Calculated properties

Crystal; Symmetry; Functional; Lowest optical phonon at the zone centre (negative if imaginary) [cm⁻¹]
tungsten titanium carbide WTi3C4; No. 38; PBEsol; 119.3